bare W(110) versus amorphous InGaZnO4 with 6.9 OH per nm², initial uptake of tetrakis(dimethylamido)hafnium after the inhibitor aniline (100 Pa; a layer with a one-molecule gap in each cell wherever it stays), precursor at 10 Pa
functional: transition-state theory on r2SCAN+rVV10 (no better than guessing on published processes)
remark: this method missed its lab check on sticking probabilities; first steps on ideal surfaces, not a film's selectivity; one patch of a glass that a learned potential made; the slab has a lower form; this approach missed its lab check on selectivity; uptake on InGaZnO4 may be too low; uptake on W(110) may be too high
log10 of the relative uptake rate on W(110) versus InGaZnO4 at 150 °C: 11.0
log10 of the relative uptake rate on W(110) versus InGaZnO4 at 250 °C: 10.8